gaseous ZrCl(OEt), name: chloro(ethoxo)zirconium / G0W0@ωB97X-D3(BJ)//ωB97X-D3(BJ) (remark: not checked against measurements; a ground state's spin is unsure) / ionization energy of occupied level 7, counted from the highest, degenerate levels grouped 14.8 eV / ionization energy of occupied level 8, counted from the highest, degenerate levels grouped 16.1 eV / ionization energy of occupied level 9, counted from the highest, degenerate levels grouped 16.5 eV / ionization energy of occupied level 10, counted from the highest, degenerate levels grouped 20.6 eV / ionization energy of occupied level 11, counted from the highest, degenerate levels grouped 23.7 eV / ionization energy of occupied level 12, counted from the highest, degenerate levels grouped 24.1 eV
gaseous Hf(OiPr)4, name: tetraisopropoxohafnium / G0W0@ωB97X-D3(BJ)//ωB97X-D3(BJ) (remark: not checked against measurements) / ionization energy of occupied level 7, counted from the highest, degenerate levels grouped 13.5 eV / ionization energy of occupied level 8, counted from the highest, degenerate levels grouped 13.7 eV / ionization energy of occupied level 9, counted from the highest, degenerate levels grouped 14.6 eV / ionization energy of occupied level 10, counted from the highest, degenerate levels grouped 15.3 eV / ionization energy of occupied level 11, counted from the highest, degenerate levels grouped 16.1 eV / ionization energy of occupied level 12, counted from the highest, degenerate levels grouped 19.0 eV
gaseous RuOBr, name: bromooxoruthenium / G0W0@ωB97X-D3(BJ)//ωB97X-D3(BJ) (remark: not checked against measurements; a ground state's spin is unsure) / ionization energy of occupied level 7, counted from the highest, degenerate levels grouped 11.2 eV / ionization energy of occupied level 8, counted from the highest, degenerate levels grouped 11.5 eV / ionization energy of occupied level 9, counted from the highest, degenerate levels grouped 11.6 eV / ionization energy of occupied level 10, counted from the highest, degenerate levels grouped 12.0 eV / ionization energy of occupied level 11, counted from the highest, degenerate levels grouped 12.7 eV / ionization energy of occupied level 12, counted from the highest, degenerate levels grouped 12.9 eV
gaseous butyrolactone, name: γ-butyrolactone / G0W0@ωB97X-D3(BJ)//ωB97X-D3(BJ) / ionization energy of occupied level 7, counted from the highest, degenerate levels grouped 15.0 eV / ionization energy of occupied level 8, counted from the highest, degenerate levels grouped 15.5 eV / ionization energy of occupied level 9, counted from the highest, degenerate levels grouped 15.9 eV / ionization energy of occupied level 10, counted from the highest, degenerate levels grouped 17.3 eV / ionization energy of occupied level 11, counted from the highest, degenerate levels grouped 17.9 eV / ionization energy of occupied level 12, counted from the highest, degenerate levels grouped 19.0 eV
gaseous SnCl(NH2)2, name: diamidochlorotin / G0W0@ωB97X-D3(BJ)//ωB97X-D3(BJ) (remark: not checked against measurements) / ionization energy of occupied level 7, counted from the highest, degenerate levels grouped 11.4 eV / ionization energy of occupied level 8, counted from the highest, degenerate levels grouped 11.7 eV / ionization energy of occupied level 9, counted from the highest, degenerate levels grouped 12.6 eV / ionization energy of occupied level 10, counted from the highest, degenerate levels grouped 12.9 eV / ionization energy of occupied level 11, counted from the highest, degenerate levels grouped 13.0 eV / ionization energy of occupied level 12, counted from the highest, degenerate levels grouped 13.3 eV
gaseous Co(EtCp), name: (ethylcyclopentadienyl)cobalt / G0W0@ωB97X-D3(BJ)//ωB97X-D3(BJ) (remark: not checked against measurements) / ionization energy of occupied level 7, counted from the highest, degenerate levels grouped 8.7 eV / ionization energy of occupied level 8, counted from the highest, degenerate levels grouped 9.9 eV / ionization energy of occupied level 9, counted from the highest, degenerate levels grouped 11.8 eV / ionization energy of occupied level 10, counted from the highest, degenerate levels grouped 12.0 eV / ionization energy of occupied level 11, counted from the highest, degenerate levels grouped 12.4 eV / ionization energy of occupied level 12, counted from the highest, degenerate levels grouped 12.8 eV
gaseous WOCl4(thf), name: tetrachlorooxo(tetrahydrofuran)tungsten / G0W0@ωB97X-D3(BJ)//ωB97X-D3(BJ) (remark: not checked against measurements) / ionization energy of occupied level 7, counted from the highest, degenerate levels grouped 12.9 eV / ionization energy of occupied level 8, counted from the highest, degenerate levels grouped 13.0 eV / ionization energy of occupied level 9, counted from the highest, degenerate levels grouped 13.5 eV / ionization energy of occupied level 10, counted from the highest, degenerate levels grouped 13.5 eV / ionization energy of occupied level 11, counted from the highest, degenerate levels grouped 13.7 eV / ionization energy of occupied level 12, counted from the highest, degenerate levels grouped 14.3 eV
gaseous Si(nPr)F2, name: difluoro(propyl)silicon / G0W0@ωB97X-D3(BJ)//ωB97X-D3(BJ) (remark: not checked against measurements) / ionization energy of occupied level 7, counted from the highest, degenerate levels grouped 15.2 eV / ionization energy of occupied level 8, counted from the highest, degenerate levels grouped 15.7 eV / ionization energy of occupied level 9, counted from the highest, degenerate levels grouped 15.9 eV / ionization energy of occupied level 10, counted from the highest, degenerate levels grouped 16.2 eV / ionization energy of occupied level 11, counted from the highest, degenerate levels grouped 16.6 eV / ionization energy of occupied level 12, counted from the highest, degenerate levels grouped 17.3 eV
gaseous TiO(OH)2, name: dihydroxooxotitanium / G0W0@ωB97X-D3(BJ)//ωB97X-D3(BJ) (remark: not checked against measurements) / ionization energy of occupied level 7, counted from the highest, degenerate levels grouped 27.1 eV / ionization energy of occupied level 8, counted from the highest, degenerate levels grouped 30.5 eV
gaseous Ni(C2H4)(CO)2, name: dicarbonyl(ethylene)nickel / G0W0@ωB97X-D3(BJ)//ωB97X-D3(BJ) (remark: not checked against measurements) / ionization energy of occupied level 7, counted from the highest, degenerate levels grouped 13.1 eV / ionization energy of occupied level 8, counted from the highest, degenerate levels grouped 14.8 eV / ionization energy of occupied level 9, counted from the highest, degenerate levels grouped 14.8 eV / ionization energy of occupied level 10, counted from the highest, degenerate levels grouped 16.0 eV / ionization energy of occupied level 11, counted from the highest, degenerate levels grouped 16.1 eV / ionization energy of occupied level 12, counted from the highest, degenerate levels grouped 19.0 eV
gaseous CoMe(CO)3, name: tricarbonyl(methyl)cobalt / G0W0@ωB97X-D3(BJ)//ωB97X-D3(BJ) (remark: not checked against measurements; a ground state's spin is unsure) / ionization energy of occupied level 7, counted from the highest, degenerate levels grouped 13.7 eV / ionization energy of occupied level 8, counted from the highest, degenerate levels grouped 15.1 eV / ionization energy of occupied level 9, counted from the highest, degenerate levels grouped 15.1 eV / ionization energy of occupied level 10, counted from the highest, degenerate levels grouped 16.2 eV / ionization energy of occupied level 11, counted from the highest, degenerate levels grouped 16.6 eV / ionization energy of occupied level 12, counted from the highest, degenerate levels grouped 16.8 eV
gaseous Sn(O2CH), name: (formato)tin / G0W0@ωB97X-D3(BJ)//ωB97X-D3(BJ) (remark: not checked against measurements) / ionization energy of occupied level 7, counted from the highest, degenerate levels grouped 15.6 eV / ionization energy of occupied level 8, counted from the highest, degenerate levels grouped 16.4 eV / ionization energy of occupied level 9, counted from the highest, degenerate levels grouped 17.2 eV / ionization energy of occupied level 10, counted from the highest, degenerate levels grouped 20.7 eV / ionization energy of occupied level 11, counted from the highest, degenerate levels grouped 30.7 eV / ionization energy of occupied level 12, counted from the highest, degenerate levels grouped 33.9 eV
gaseous Ge(OH)(hfac), name: (hexafluoroacetylacetonato)(hydroxo)germanium / G0W0@ωB97X-D3(BJ)//ωB97X-D3(BJ) / ionization energy of occupied level 7, counted from the highest, degenerate levels grouped 14.6 eV / ionization energy of occupied level 8, counted from the highest, degenerate levels grouped 15.3 eV / ionization energy of occupied level 9, counted from the highest, degenerate levels grouped 15.6 eV / ionization energy of occupied level 10, counted from the highest, degenerate levels grouped 16.2 eV / ionization energy of occupied level 11, counted from the highest, degenerate levels grouped 16.2 eV / ionization energy of occupied level 12, counted from the highest, degenerate levels grouped 17.0 eV
gaseous Mo(CO)(CNMe), name: carbonyl(methyl isocyanide)molybdenum / G0W0@ωB97X-D3(BJ)//ωB97X-D3(BJ) (remark: not checked against measurements; a ground state's spin is unsure) / ionization energy of occupied level 7, counted from the highest, degenerate levels grouped 11.8 eV / ionization energy of occupied level 8, counted from the highest, degenerate levels grouped 12.1 eV / ionization energy of occupied level 9, counted from the highest, degenerate levels grouped 12.9 eV / ionization energy of occupied level 10, counted from the highest, degenerate levels grouped 13.4 eV / ionization energy of occupied level 11, counted from the highest, degenerate levels grouped 14.2 eV / ionization energy of occupied level 12, counted from the highest, degenerate levels grouped 15.6 eV
gaseous PtCl2(PMe3), name: dichloro(trimethylphosphine)platinum / G0W0@ωB97X-D3(BJ)//ωB97X-D3(BJ) (remark: not checked against measurements) / ionization energy of occupied level 7, counted from the highest, degenerate levels grouped 11.0 eV / ionization energy of occupied level 8, counted from the highest, degenerate levels grouped 11.7 eV / ionization energy of occupied level 9, counted from the highest, degenerate levels grouped 12.1 eV / ionization energy of occupied level 10, counted from the highest, degenerate levels grouped 12.9 eV / ionization energy of occupied level 11, counted from the highest, degenerate levels grouped 13.3 eV / ionization energy of occupied level 12, counted from the highest, degenerate levels grouped 13.4 eV
gaseous RhCp(thf), name: (cyclopentadienyl)(tetrahydrofuran)rhodium / G0W0@ωB97X-D3(BJ)//ωB97X-D3(BJ) (remark: not checked against measurements) / ionization energy of occupied level 7, counted from the highest, degenerate levels grouped 8.5 eV / ionization energy of occupied level 8, counted from the highest, degenerate levels grouped 9.5 eV / ionization energy of occupied level 9, counted from the highest, degenerate levels grouped 9.7 eV / ionization energy of occupied level 10, counted from the highest, degenerate levels grouped 11.2 eV / ionization energy of occupied level 11, counted from the highest, degenerate levels grouped 12.4 eV / ionization energy of occupied level 12, counted from the highest, degenerate levels grouped 12.5 eV